Simulation summary

compound, case, functional, remark, result
SiO2/4H-SiC(1-100) stack, C atom (bonded to 1 H at 1.09 Å and 3 Si at 1.88 Å; bonded to the added H; 4.0 Å into the 4H-SiC from the interface) at interstitial H (charge +1; 2.9 Å into the 4H-SiC from the interface) in a stack, HSE06 ΔSCF, atoms' shifts narrowly missed their lab check; one small model of the interface, core-level C 1s binding-energy shift (relative to the mean line inside the 4H-SiC without the defect) 0.98 eV
hydroxylated alpha-phase Al2O3 (0001) with 15.3 × 10¹⁴ bridging OH groups per cm², "C atom (bonded to H, O and 2 C; C-O 1.41 Å, C-C 1.52 Å) of intact adsorbed Ti(OiPr)4, adsorbed at a surface density of 0.73 × 10¹⁴ per cm²", PBEsol ΔSCF on r2SCAN+rVV10 geometries, not checked against measurements, "core-level C 1s binding-energy shift (relative to C bonded to H, O and 2 C in gaseous Ti(OiPr)4) -0.17 eV"